crystal & space group & system & functional & remark & result \\
\hline
quartz (silicon dioxide) & No. 154 & C at the Si position next to Mg at the Si position, lowest-energy configuration for each charge state & r2SCAN & not checked against measurements & relaxation volume ΔV_rel of the -1 charge state, Fermi energy at the valence band edge 12.9 Å^3; trace of the relaxation volume tensor for q = -1, EF at the CBM -2.0 Å^3 \\
polar orthorhombic HfO2 (space group 29) with a cation-site Sn fraction of 6.25% & - & (111) film, +2% biaxial strain, Hf30Sn2O64 SQS cell, homogeneous polarization switching via Pbcm with O crossing the cation planes & r²SCAN+rVV10 & not checked against measurements & polarization reversal barrier 187.8 meV per formula unit; energy of the switched state referenced to the as-built state, dopants staying on the same sites 4.7 meV per formula unit; ferroelectric polarization Ps along c, half of the total reversal 2P_s 74.1 μC/cm²; spontaneous polarization along the film normal 42.3 μC/cm² \\
amorphous indium gallium zinc oxide with an atomic ratio of In:Ga:Zn = 3:1:1 & - & O atom (bonded to 3 In and 1 Zn; 3.34 Å from the defect) at an O vacancy (charge 0; the missing O was bonded to 2 In and 2 Zn; nearest metals Zn at 1.6 Å, Zn at 1.8 Å, In at 1.8 Å, In at 2.5 Å and Zn at 3.7 Å) & r2SCAN & such values missed their lab check; a learned potential made the glass; the sign means little, as η is near 1 & ¹⁷O NMR quadrupolar coupling parameter C_Q 1.51 MHz; quadrupole asymmetry parameter η 0.90 \\
W substituting for Al at the coincidence interface of Al3Sc(111) with Ti(0001) & - & one solute atom per 0.87 nm², matched at 1:4 surface cells, rotated by 0°, Ti strained by -1.6% and -1.6% & PBEsol & not checked against measurements; an idealized interface, with no sites tried inside the Ti & segregation energy at the most stable site, relative to a substitutional site in bulk Al3Sc (negative = favorable segregation) -0.08 eV \\
β-trisilicon tetranitride & No. 176 & Mg at the Si position next to interstitial H, spin-polarized, total moment 1 μB at charge state 0 and 0 μB at charge state -1, not the lowest-energy structure but a metastable one at charge state -1 & r2SCAN & such energies were too low in their lab check & vertical transition energy for radiative electron capture, initial charge state 0 3.88 eV; vertical hole photoionization energy of the defect in charge state 0 1.11 eV \\
unsupported 6-cation-layer (100) slab cleaved from ferroelectric o-Hf0.5Zr0.5O2 (Pca21) & - & P ∥ c, alternating Hf/Zr planes, 1×2 supercell, unpassivated, 2 Dy_Hf + 1 V_O per 51 Å² cell, dopants in the topmost cation layer of the face with the lower pre-doping vacuum level & one-shot HSE06 on r²SCAN+rVV10 orbitals and geometries & not checked against measurements; the doped film is only metastable & ΔE_sol per Dy, C-type Dy2O3 → m-HfO2 0.213 eV per Dy \\
hafnium zirconate (HfZrO4) & No. 7 & W at the Hf position next to the O self-interstitial, polar orthorhombic phase, Hf and Zr in alternate (001) planes, charge +1, spin 1/2, about C1 symmetry, nucleus: Zr with 8 O at 2.13 to 2.46 Å, 4.4 Å from the atom with the most spin & DD-PBE0 on HSE06 geometries & hardly checked against measurements for such a metal; this charge is never the stable one; the isotropic part lacks core polarization & ⁹¹Zr dipolar hyperfine term T (A∥ = a_iso + 2T) -2.61 MHz \\
gaseous ZnMeCl & - & name: chloro(methyl)zinc & G0W0@ωB97X-D3(BJ)//ωB97X-D3(BJ) & - & EB of occupied level 1 (numbered from the HOMO, degenerate levels grouped) 11.0 eV \\
C diffusion along the coincidence interface of Cu(111) with C-terminated 3C-SiC(-1-1-1) & - & matched at 13:9 surface cells, rotated by 13.9°, SiC strained by -1.4% and -1.4% & RPBE & the same calculation in r2SCAN missed its lab check; an idealized interface & activation energy for migration of interstitial C along [-101] 1.39 eV; activation energy for migration of interstitial C along [1-21] 1.39 eV \\
cubic Y2O3 & Ia-3 & N on O's site next to Si on Y's site, charge 0, on the Y site with 6 O at 2.25 to 2.33 Å, atom: N with 1 Si at 1.74 Å and 3 Y at 2.43 to 2.48 Å, part of the defect & r²SCAN ΔSCF & such values missed their lab check & N 1s core-level shift with respect to N_O in the -1 charge state 1.17 eV; N 1s initial-state CLS vs. N_O (q = -1) 0.93 eV; final-state relaxation contribution to the N 1s BE shift (reference: N on the O sublattice at charge -1) 0.24 eV \\
amorphous SiO2 between Ru(0001) electrodes with 1.1 more O per nm² & - & Si atom (bonded to 3 O at 1.63 to 1.68 Å and 1 N at 1.65 Å; bonded to the added N; 4.6 Å into the amorphous SiO2 from the electrode's outer plane) at N on O's site (4.4 Å into the amorphous SiO2 from the electrode's outer plane) in a stack & r²SCAN ΔSCF & atoms' shifts narrowly missed their lab check; one small model of the interface; the frozen core made Si's shifts 12% too large in test molecules & ΔBE (Si 2p, same atom, with defect minus without) -2.65 eV \\
θ-TaN(0001), with a full layer of NH in the places of the next N & - & surface N atom (bonded to 3 Ta, and to Ta of the adsorbate; 0.1 Å above the adsorbate-free surface's top heavy atom) beside the adsorbed product of the step N-TaCl4* + H → N-TaCl3* + HCl (earlier: TaCl5 binds at N-H and loses Cl as HCl), θ = 1.12 nm⁻² & r²SCAN on r²SCAN+rVV10 geometries & an idealized termination; the program warned about the relaxation's electronic state; the product may have lower forms & Bader atomic charge q(N) in the electronic ground state -1.47 e; Bader charge on N in the core-hole state, including the charge of the hole -1.28 e \\
interstitial C near the interface between nitrided SiO2 and the polar faces of 4H-SiC & - & 0.6 Å into the amorphous SiO2 from interface 2, the C face, (000-1), of 4H-SiC against nitrided SiO2, bonded to 1 C + 1 O at charge +2, bonded to 1 C + 1 O + 1 Si at charge -2 & HSE06 & one site in one model; this method missed its lab check & isotropic O-17 hyperfine coupling constant of the atom with the largest spin density, charge state +1 -29.0 MHz \\
reaction Mo(PhEt)2* → Mo(cyclo[C(CHCH3)CHCHCHCHCH])(PhEt)* + H* on Mo(321) precovered with 5.4 CO per nm² & - & 1.67 nm² cell, PhEt: ethylbenzene & harmonic transition-state theory on r²SCAN+rVV10//rev-vdW-DF2 & the same calculation in rev-vdW-DF2 missed its lab check on clean surfaces' barriers; the barrier may be too low, as DFT didn't follow the whole path; may be too fast, as any rise to the separated fragments isn't counted & log10 of the unblocked reaction probability per gas-surface encounter at 300 °C (no blocking by the layer) 0.0 \\
slab of GaN(10-10) with one OH adsorbed at each top-layer Ga site and one H at each top-layer N site & - & etch step *Ga + *OH + HF(g) + NH3(g) → *Ga-F + H2O(g) + NH3(g) (HF turning OH into H2O, with NH3 as the proton's relay), computational cell spanning 0.99 nm² in the surface plane & RPBE//r²SCAN+rVV10 & not checked against measurements & coadsorption energy E_coads of both reactant molecules (negative = bound) -0.53 eV; E(separated products) − E(separated reactants) -0.33 eV; ΔEr for the most favorable site identified (isolated reactants → isolated products) -0.33 eV; E(adsorbed products) − E(separated reactants) -0.35 eV; product desorption energy (total for both gas molecules) 0.02 eV \\
extra O atom at an interstitial site near the amorphous Al2O3/amorphous In3GaZn2O8 interface & - & 2.3 Å into amorphous Al2O3 from interface 1, bonded to 2 O at charge +2 and to 1 Al + 1 In + 1 Zn at charge -2 & HSE06 & one site in one model; its depth differs with its charge & total spin magnetization in charge state +1 1 μ_B; shortest bond length of the O atom, to O, charge state +1 1.292 angstrom; Q(O) from IAO analysis, charge state +1 -0.19 e; largest Hirshfeld atomic magnetic moment, on O, in charge state +1 0.49 μ_B \\
wurtzite AlN with 8.33% Mg and 8.33% Hf on the cation sublattice & - & (0001) film, +2% biaxial strain, one Al40Mg4Hf4N48 SQS, lowest-barrier unconstrained switching path found, 48 f.u. & r²SCAN+rVV10 & not checked against measurements & polarization reversal barrier 71.0 meV per formula unit \\
aqueous-phase scission of the zinc–tellurium bond in Zn(OH)(H2O)2-TeH (a molecular model for ZnTe) by HF & - & 3 added explicit waters, c(etchant) = 1 mol/L, via initial addition of the new group to the metal & ωB97M-V/SMD//B3LYP-D4 & this method missed its lab check; the change with temperature is unreliable; a structure keeps a stray imaginary mode; the metal has fewer neighbors than in many solids, so may react far more easily than its film; the metal may hold too few waters; ωB97M-V's barriers on metals are below measured ones & free energy of activation ΔG_act (80 °C, max. rise from reactants or any prior minimum) 43.7 kJ/mol; log10 k (Eyring, per bond, k in s⁻¹, 80 °C, 1 M etchant) 6.4 \\
non-crystalline Ga-Zn oxide of metal composition Ga:Zn = 2:1 & - & Ga atom (bonded to 5 O; to 4 O without the defect; 2.43 Å from the defect) at interstitial H (charge -1; as a hydroxyl; nearest metals Ga at 2.4 Å, Ga at 2.4 Å, Ga at 2.7 Å, Zn at 2.8 Å and Ga at 3.1 Å) & r2SCAN & not checked against measurements; a learned potential made the glass; metals trap two of the electrons; includes a lasting rearrangement of the glass; without the cell's charged background, about 0.2 eV higher per unit of positive charge; with the core hole its sign may differ & Ga 1s BE shift (initial state only) vs. mean Ga BE of the defect-free film 0.42 eV; change in the atom's initial-state Ga 1s binding energy on introducing the defect 0.16 eV \\
amorphous indium gallium zinc oxide with an atomic ratio of In:Ga:Zn = 3:2:1 & - & In atom (bonded to 5 O; 3.77 Å from the defect) at an O vacancy (charge +2; the missing O was bonded to 1 In, 1 Ga and 2 Zn; nearest metals Ga at 2.3 Å, Zn at 2.3 Å, Zn at 2.5 Å, In at 2.6 Å and Zn at 3.1 Å) & HSE06 on r²SCAN geometries & such values missed their lab check, which had only other elements; a learned potential made the glass; the sign means little, as η is near 1 & ¹¹⁵In quadrupolar coupling constant C_Q -313 MHz \\
Ti-O bond scission of Ti(OSiH3)2(OH)-OSiH3 by water in aqueous solution, as a cluster model of Ti silicate & - & 3 extra explicit H2O, pure water, hydrolysis reaction & ωB97M-V/SMD//B3LYP-D4 & this method missed its lab check; includes the metal's uptake of water; the metal may hold too few waters; forms with a further bridge, which can be much lower, were left out & electronic energy of the entrance-channel complex relative to the separated-reactant asymptote -47.3 kJ/mol; relative electronic energy of the Ti–O cleavage transition state (separated reactants as zero) -16.8 kJ/mol; ΔEel(separated reactants → product complex) -39.0 kJ/mol \\
glassy CaMgSi2O6 & - & reaction Si-O + NH3 → Si-NH2 + H-O of one molecule with one Si-O bond, one scissile bond of 1.7 Å selected for a low-lying transition state, with 5 O around the target Si and 2 Si around the leaving O, whose other bond is at 126° to it & r²SCAN on r²SCAN+rVV10 geometries & barely checked against measurements; a learned potential made the glass; other bonds change too; probably about 0.2 eV too low, to judge by coupled cluster on molecules; the search is unsure in glasses with a metal; includes the molecule's move from another atom, where it may react more easily & Ea (from the molecule's lowest state next to the bond) 0.62 eV \\
the reaction HCOOH* → CHOH* + O* on Rh(211) precovered with 1.7 (Cp) per nm² & - & 1.78 nm² cell & r²SCAN+rVV10//rev-vdW-DF2 & the same calculation in rev-vdW-DF2 missed its lab check on clean surfaces' barriers; the barrier may be too high, as the path starts above the reactants' lowest state; the search may have missed a lower arrangement of the layer; the slab's lower magnetic state isn't used; the clean surface's cell may differ in width & ΔΔE_TS (covered − clean, each vs. gas phase) 0.14 eV \\
hexagonal La2O3 & P-3m1 & Sr on La's site next to Zr on La's site, in its lowest form at each charge & HSE06 & not checked against measurements & relaxation volume in charge state 0 -4.5 Å^3; dE_f/dε for biaxial strain in the (001) plane, tension positive, q = 0 92 meV/%; lowest slope of formation energy vs. tensile strain among defect orientations, uniaxial stress along [100], charge 0 -27 meV/%; maximum ∂E_form/∂ε over orientations, uniaxial tension along [100] with lateral relaxation, charge state 0 37 meV/% \\
the reaction CH2OH* → HCHO* + H* on Al/Ru-terminated RuAl(110) & - & - & harmonic transition-state theory on rev-vdW-DF2 & this method missed its lab check on barriers & log₁₀ of the forward rate constant kf (s⁻¹) at 200 °C 7.4; log₁₀ of the forward rate constant kf (s⁻¹) at 300 °C 8.5; log₁₀ of the forward rate constant kf (s⁻¹) at 400 °C 9.3; 300 °C reverse rate constant per site at unit coverages, log10(k/s⁻¹) -0.5 \\
Si(OH)F2-CH3 Si-C bond oxidation by H2O2/F⁻(aq), cluster model of low-k organosilicate glass & - & 3 more explicit waters, c(etchant) = 1 mol/L, etchant preassembled, oxidation in multiple steps & ωB97M-V/SMD//B3LYP-D4 & this method missed its lab check; probably too high, as this functional overestimates saddles with a long O-O bond & Eel(TS2) − Eel(separated reactants) for C-O bond formation, Si-C and O-O bond cleavage and H transfer 78.1 kJ/mol \\
amorphous Ga-Zn oxide (Ga:Zn = 1:1) & - & Ga atom (bonded to 4 O; to 5 O without the defect; 2.37 Å from the defect) at an O vacancy holding one H (charge +1; as H on metal; the missing O was bonded to 3 Ga; nearest metals Ga at 1.9 Å, Ga at 2.4 Å, Ga at 2.8 Å, Zn at 2.9 Å and Zn at 3.4 Å) & LAK on r²SCAN geometries & such values missed their lab check; a learned potential made the glass & NQCC C_Q for Ga-71 41.1 MHz \\
zinc blende gallium(III) arsenide & No. 216 & Au at the Ga position, total magnetic moment 3 μB for q = +1 and 2 μB for q = 0 & DD-r²SCAN & the spin is unsure & mass-weighted lattice relaxation ΔQ between the +1 and 0 charge states 2.87 amu^½ Å; maximum ionic displacement between the +1 and 0 charge states 0.12 angstrom \\
Mo3Al & No. 223 & Cr3Si-type crystal, [110] tensile test, cell otherwise free to relax & PBEsol & - & true tensile stress at 1% strain 3.04 GPa; true tensile stress at 2.5% strain 7.29 GPa; true tensile stress at 5% strain 13.6 GPa; true tensile stress at 7.5% strain 18.9 GPa; true tensile stress at 10% strain 23.2 GPa; true tensile stress at 12.5% strain 26.5 GPa \\
non-crystalline In-Zn oxide of metal composition In:Zn = 1:5 & - & In atom (bonded to 5 O at 2.07 to 2.32 Å), sample 4, generated by quenching, no defect introduced & LAK on r²SCAN geometries & such values missed their lab check, which had only other elements; a learned potential made the glass & ¹¹⁵In quadrupolar coupling constant C_Q -274 MHz \\
aluminium arsenide (AlAs) & No. 216 & Si_Al substitutional defect at a 90° Shockley partial with As core, Burgers vector 1/6⟨112⟩, line along ⟨110⟩, glide plane (111), core structure: glide set, with the double-period reconstruction, one defect per 16.1 Å of line & HSE06 on r²SCAN geometries & the same calculation in r2SCAN missed its lab check in Si; only the best place tried, as it's hardly bound or is repelled; includes the potential of a charged line, which depends on the cell & defect–dislocation binding energy for q = +1, positive for attraction 0.02 eV \\
the gas-phase protolysis Sn(CH3)3F + HF → Sn(CH3)2F2 + CH4 & - & - & CCSD(T)//ωB97X-D3(BJ) & the same calculation in ωB97M-V missed its lab check on activation energies; its basis overbinds saddles with such heavy atoms, so the barrier is probably too low & 298 K activation enthalpy for the singlet channel measured from the separated-reactant asymptote 79.1 kJ/mol \\